{"compound": "bare RuAl (110) substrate", "system": "Si atom (bonded to 3 H and N) of intact adsorbed SiH3(NEt2), coverage 1.00 per nm²", "method": "r2SCAN+rVV10", "remark": "at best metastable, as a reacted form is lower", "d_min(Si–H) [angstrom]": 1.48, "maximum bond distance r_max(Si–H) [angstrom]": 1.49, "bonded Si–N distance [angstrom]": 1.74, "vertical position with respect to the top non-H surface atom prior to adsorption [angstrom]": 4.5}
{"compound": "SiO₂/Si(110) (model 2)", "system": "Si atom (bonded to 4 O at 1.61 to 1.63 Å; 0.4 Å into the amorphous SiO2 from the interface) in a stack", "method": "PBEsol ΔSCF on HSE06 geometries", "remark": "atoms' shifts narrowly missed their lab check; one small model of the interface; the frozen core made Si's shifts 12% too large in test molecules; includes this model's interface dipole", "core-level shift (CLS) of Si 2p from its mean binding energy at interior sites of the silicon layer [eV]": 3.34, "ΔEB(Si 2p, initial state) relative to the Si interior mean [eV]": 1.59, "final-state contribution to the Si 2p core-level shift relative to the mean line inside the silicon [eV]": 1.75}
{"compound": "organosilicate glass (SiCOH) with 25% of its bridges as Si-CH₂-Si (Si₃₂C₁₆O₄₈H₃₂ model)", "system": "reaction Si-C + H2O → Si-OH + H-C of one molecule with one Si-C bond, at one 1.84 Å bond picked for a low transition state, with the attacked Si bonded to 2 O and 2 C, and the leaving C to 2 H and 2 Si at angles of 105°, 113° and 122° to the bond", "method": "r2SCAN+rVV10", "remark": "barely checked against measurements; the glass is a bond-switching model; probably about 0.2 eV too low, to judge by coupled cluster on molecules", "barrier height ΔE‡ relative to the infinitely separated molecule and glass [eV]": 1.61, "reaction barrier measured from the molecule's most stable state beside the bond [eV]": 2.05}
{"compound": "gas-phase reaction Al(CH3CH(CH2)CH3)2Cp → Al(CH3CH(CH2)CH3)(CH3)Cp + CH3CHCH2", "method": "transition-state theory on r2SCAN-D4//PBE0-D3(BJ) with Lindemann falloff", "remark": "the same calculation in ωB97M-V missed its lab check on main-group rates; a bond opens before this saddle, over an unknown barrier", "log10 of the upper-bound rate coefficient in s⁻¹ (300 °C, 100 Pa N₂ buffer gas)": -1.8}
{"compound": "a-InGaZnO (In:Ga:Zn = 1:1:2)", "system": "O atom (bonded to 1 Ga and 2 Zn; 3.08 Å from the defect) at an O vacancy holding one H (charge +1; as H on metal; the missing O was bonded to 1 In, 1 Ga and 2 Zn; nearest metals In at 2.0 Å, Zn at 2.3 Å, Zn at 2.4 Å, Ga at 2.7 Å and Zn at 3.5 Å)", "method": "r²SCAN", "remark": "not checked against measurements; a learned potential made the glass; includes a lasting rearrangement of the glass; without the cell's charged background, about 0.2 eV higher per unit of positive charge; with the core hole its sign may differ", "initial-state contribution to the O 1s binding energy shift from the average over O atoms in the defect-free film [eV]": 0.42, "initial-state O 1s core-level binding energy shift relative to the same atom in the defect-free structure [eV]": 0.49}
{"compound": "N-doped Si₃Ge (P-4m2, 2.08% of Si sites substituted, 7.5×10²⁰ cm⁻³)", "system": "ordered alloy, periodic array of neutral dopants, site beside 4 Si, at the undoped r2SCAN lattice, site symmetry m, no spin-orbit coupling", "method": "r²SCAN", "remark": "not checked against measurements; other states lie between the host-like edges", "calculated bandgap shift upon doping, measured between the host-like band edges [eV]": 0.067}
{"compound": "the gas-phase reaction SiMe3(nPr) → SiMe3 + nPr", "method": "CCSD(T)//PBE0-D3(BJ)", "BDE_298 [kJ mol⁻¹]": 371.3}
{"compound": "amorphous In-Zn oxide (In:Zn = 1:3)", "system": "O atom (bonded to 1 In and 2 Zn; 1.50 Å from the defect) at interstitial H (charge -1; as a hydroxyl; nearest metals Zn at 2.3 Å, Zn at 2.4 Å, In at 2.7 Å, Zn at 2.7 Å and Zn at 2.8 Å)", "method": "HSE06 on r2SCAN geometries", "remark": "such values missed their lab check; a learned potential made the glass; it may ionize in a larger cell; metals trap two of the electrons, and in HSE06 such forms are almost never as stable as charge +1", "C_Q (e²qQ/h) of ¹⁷O [MHz]": 4.20}
{"compound": "free pair of neutral germanium and bromine atoms", "system": "lowest electronic state found, positive if the Br end is positive", "method": "scalar-relativistic r2SCAN", "net electric dipole at a pair distance of 0.6 Å [D]": 1.38, "net electric dipole at a pair distance of 0.7 Å [D]": 1.95, "net electric dipole at a pair distance of 0.8 Å [D]": 2.21, "net electric dipole at a pair distance of 0.9 Å [D]": 2.48, "net electric dipole at a pair distance of 1 Å [D]": 2.67, "net electric dipole at a pair distance of 1.1 Å [D]": 2.81}
{"compound": "CsCl-type IrAl(110) / about 10 Å of melt-quenched TiN / CsCl-type IrAl(110) junction", "system": "the lowest in energy of 3 small samples, listed from the bottom up, close-packed rows parallel", "method": "r²SCAN", "remark": "a learned potential made the glass", "mean Bader partial charge of Ti in the interlayer [e]": 1.75, "mean Bader partial charge of N in the interlayer [e]": -1.69}
{"compound": "product complex of the vapor-phase ligand redistribution MoOCl₄ + AlI₃ → MoOCl₃I + AlClI₂", "system": "singlet", "method": "r2SCAN-D4//ωB97X-D3(BJ)", "remark": "not checked against measurements", "relative enthalpy at 298 K (vs. separated reactants) [kJ mol⁻¹]": -88.0}
{"compound": "clean Mo(110) surface", "system": "GaCl3 adsorbed on a full inhibitor layer of butanethiol (bound by BuSH → C4H9S* + ½ H2; 5.9 per nm²), less one molecule per cell,, 1.54 nm² cell, gas at 10 Pa", "method": "transition-state theory on optB88-vdW//r2SCAN+rVV10", "remark": "not checked against measurements; with estimated vibrations", "base-10 logarithm of the equilibrium fractional coverage of the intact adsorbate at 250 °C, without reactions": -7.8}
{"compound": "a-SiO₂ slab with 4.1 surface OH per nm²", "system": "reaction Ru(acac)2(CO)2 → Ru(acac)2(CO)* + CO (Ru(acac)2(CO)2 = bis(acetylacetonato)dicarbonylruthenium) at a full inhibitor layer of acetic acid (bound by AcOH + OH* → C2H3O2* + H2O; 3.4 per nm²), 1.45 nm² cell, gas at 10 Pa", "method": "transition-state theory on rev-vdW-DF2//r2SCAN+rVV10", "remark": "not checked against measurements; an unconfirmed saddle; one patch of a glass that a learned potential made; the slab has a lower form; with estimated vibrations", "common logarithm of the rate coefficient for the reverse process (per second) at 250 °C": 12.1, "log10 of the reactive sticking coefficient at 250 °C": -21.8}
{"compound": "YF3(010)", "system": "reaction Y* + 3 F* → Y vacancy + YF3(g) at a top Y atom (originally bonded to 8 F), 1.66 nm² cell", "method": "RPBE//r2SCAN+rVV10", "remark": "not checked against measurements", "energy change on desorption of the etch product [eV]": 3.51}
{"compound": "rhombohedral GaInZnO₄", "space_group": "R3m", "system": "Li substituting for Zn, ordered model, charge -1, no free-carrier scattering, 1e20 defects/cm³", "method": "PBEsol (partly with r2SCAN force constants) + T-matrix and Boltzmann transport", "remark": "the same calculation in r2SCAN missed its lab check on dopants that give free carriers; the defect's scattering is probably a little low; the real, disordered material conducts heat much less well", "in-plane (⊥ c) lattice thermal conductivity at 300 K [W/(m·K)]": 22.7, "c-axis lattice thermal conductivity κL at 300 K [W/(m·K)]": 17.5}
{"compound": "Cu₂O(100) slab with 5.6 bridge-bonded OH per nm² (native Cu oxide model)", "system": "reaction WF6 → WF5* + F* (with one of the surface's OH pulled off it and onto the W in the product's settled form, so that the unit has no bond to the surface), 1.43 nm² cell", "method": "r2SCAN+rVV10", "dTS(W–O) of the bond formed in the reaction [angstrom]": 1.97, "dTS(F–Cu) of the bond formed in the reaction [angstrom]": 1.85, "W–F separation at the saddle point for the bond that breaks [angstrom]": 2.74, "lower limit on the imaginary-mode wavenumber at the TS [cm-1]": 75}
{"compound": "gaseous InCl2(PH3)", "system": "name: dichloro(phosphine)indium", "method": "ωB97M-V//ωB97X-D3(BJ)", "In 5s character of the added electron's orbital in the geometry-optimised anion [%]": 47, "Cl 3p character of the added electron's orbital in the geometry-optimised anion [%]": 34, "In 5p character of the added electron's orbital in the geometry-optimised anion [%]": 14, "rms radius of the added electron's orbital at the anion equilibrium geometry [angstrom]": 2.2}
{"compound": "gas-phase negative ion formation via e⁻ + WOCl → WO⁻ + Cl", "method": "PBE0-D3(BJ)//ωB97X-D3(BJ)", "remark": "not checked against measurements", "thermodynamic threshold (T = 0 K) [eV]": 3.66}
{"compound": "second transition state in the aqueous oxidation of the Si-As bond of SiH2(OH)-AsH2 (a cluster model of arsenic-doped silicon) by peracetic acid", "system": "3 further explicit waters, etchant at 1 mol/L, multistep oxidation; at this point: Si-O forms", "method": "B3LYP-D4/C-PCM", "Si–As distance to the leaving group [angstrom]": 2.432, "absolute value of the imaginary frequency [cm-1]": 50, "silicon–oxygen separation along the forming bond [angstrom]": 2.544, "∠(incoming group···central atom–leaving group) [°]": 73}
{"compound": "(010) surface of antipolar orthorhombic (Pbca) Hf0.5Zr0.5O2", "system": "long axis a, with water at a chemical potential of -1.0 eV from a free molecule's energy at 0 K, lowest termination found", "method": "r2SCAN+rVV10", "remark": "this method missed its lab check", "surface energy [J/m²]": 1.20}
{"compound": "the reaction C2H4* → 2 CH2* on Sc/Si-terminated ScSi(010) (axes c < a < b)", "method": "RPBE//rev-vdW-DF2", "remark": "not checked against measurements; the program warned about an electronic state", "reaction energy for separately adsorbed reactants and products [eV]": 1.01}
{"compound": "amorphous Ga2O3", "system": "O atom (bonded to 3 Ga; 3.92 Å from the defect) at an O vacancy (charge 0; the missing O was bonded to 4 Ga; nearest metals Ga at 1.4 Å, Ga at 2.0 Å, Ga at 2.1 Å, Ga at 2.2 Å and Ga at 3.4 Å)", "method": "r²SCAN", "remark": "not checked against measurements; a learned potential made the glass; with the core hole its sign may differ", "initial-state contribution to the O 1s binding energy shift from the average over O atoms in the defect-free film [eV]": 0.67, "initial-state O 1s core-level binding energy shift relative to the same atom in the defect-free structure [eV]": 0.15}
{"compound": "a-InGaZnO (In:Ga:Zn = 2:2:1)", "system": "Ga atom (bonded to 5 O at 1.83 to 2.19 Å), defect-free, quenched sample 4", "method": "r2SCAN with semicore states", "remark": "such values missed their lab check; a learned potential made the glass; the sign means little, as η is near 1", "C_Q(⁷¹Ga) [MHz]": -12.8}
{"compound": "gaseous SiMe2(OSiMe3)2", "system": "name: octamethyltrisiloxane", "method": "binary-encounter-Bethe (BEB) theory on Hartree-Fock orbitals with an ωB97M-V threshold", "remark": "not checked against measurements", "σ_ion (total, electron impact, 70 eV) [Å²]": 33.6, "σ_ion (total, electron impact, 100 eV) [Å²]": 32.9, "σ_ion (total, electron impact, 200 eV) [Å²]": 26.1, "σ_ion (total, electron impact, 500 eV) [Å²]": 15.3, "σ_ion (total, electron impact, 1000 eV) [Å²]": 9.26}
{"compound": "fifth transition state in the aqueous cleavage of the Si-N bond of Si(NH2)2(OH)-N(SiH3)2 (a cluster model of silicon nitride) by HF", "system": "3 further explicit waters, etchant at 1 mol/L, associative path; at this point: H transfer", "method": "B3LYP-D4/C-PCM", "Si–N distance to the leaving group [angstrom]": 2.031, "absolute value of the imaginary frequency [cm-1]": 1010}
{"compound": "Sn in place of one Al atom 4.0 Å below the Al-terminated Al3Ti(110) surface", "method": "rev-vdW-DF2", "remark": "this method missed its lab check on pure metals", "E_sub (Sn replacing Al, solid α-Sn and solid Al references) [eV]": 0.54}
{"compound": "GeS₂ (amorphous)", "system": "one Ar atom, at one cell's bottleneck, centred 2.34 Å from the nearest atom of the undisturbed glass, closest contact Ar to S 3.11 Å", "method": "transition-state theory on r2SCAN+rVV10", "remark": "not checked against measurements; a learned potential made the glass; what the saddle joins is unconfirmed; the barrier is only a lower bound for its path; uncertain by an order of magnitude or more; a real film may be far more permeable", "common logarithm of that cell's permeation coefficient in mol/(m s Pa) for a dilute gas at 25 °C": -24.6, "common logarithm of that cell's permeation coefficient in mol/(m s Pa) for a dilute gas at 200 °C": -20.6, "common logarithm of that cell's permeation coefficient in mol/(m s Pa) for a dilute gas at 400 °C": -18.5}
{"compound": "reaction Ru(Me-amd)2* + H* → Ru(Me-amd)* + HMe-amd* on Ru(10-15)", "system": "HMe-amd: N,N'-dimethylacetamidine, Me-amd: N,N'-dimethylacetamidinate", "method": "harmonic transition-state theory on RPBE//rev-vdW-DF2", "remark": "the barrier may be far too high, as the path may not begin at the reactant's lowest pose", "log10 of the forward rate constant in site⁻¹ s⁻¹ at 200 °C and unit coverages": -0.8, "log10 of the forward rate constant in site⁻¹ s⁻¹ at 300 °C and unit coverages": 1.8, "log10 of the forward rate constant in site⁻¹ s⁻¹ at 400 °C and unit coverages": 3.5}
{"compound": "the Σ83 (735)[11-2] symmetric tilt grain boundary in rock-salt TiC", "method": "GGA-PBEsol", "remark": "not checked against measurements", "interfacial work of separation [J/m²]": 4.10}
{"compound": "splitting of surface-bound Mo(NH₂)(CO)₂ into surface-bound Mo(NH)(CO)₂ and one hydrogen adatom on the (001) face of beta-Mo₂N terminated by molybdenum and nitrogen", "method": "harmonic transition-state theory on r2SCAN+rVV10//rev-vdW-DF2", "remark": "the same calculation in rev-vdW-DF2 missed its lab check on barriers; the surface itself rearranges", "200 °C forward rate constant, log10(k/s⁻¹)": -6.4, "300 °C forward rate constant, log10(k/s⁻¹)": -3.0, "400 °C forward rate constant, log10(k/s⁻¹)": -0.7}
{"compound": "porous methylated silica glass (SiCOH) containing two CH3 groups per three Si (modeled by Si₂₇C₁₈O₄₅H₅₄)", "system": "one He atom, at one cell's bottleneck, centred 3.19 Å from the nearest atom of the undisturbed glass, closest contact He to H 3.22 Å", "method": "PBE0-D3(BJ) on r2SCAN+rVV10 geometries", "remark": "not checked against measurements; the glass is a bond-switching model", "activation energy for permeation, from the gas phase to the top of the easiest path through the glass [eV]": -0.01, "bottleneck energy of the easiest diffusion path through the glass, relative to the most stable site [eV]": 0.02}
{"compound": "orthorhombic RhSi", "space_group": "Pnma", "system": "isolated [100] wire in vacuum, 0.43 nm in diameter,, 6 atoms per repeat, as Rh3Si3", "method": "r²SCAN", "remark": "this method missed its lab check on elements' work functions; partly reconstructed from the ideal cut", "electron work function [eV]": 3.90}